Calculated properties

According to HSE06, Ge on Se's site in zinc-blende ZnSe [F-43m] has a r_min(Ge–Se), charge state q = +4 of 2.56 Å and a Ge off-site displacement, q = +4 of 1.99 Å.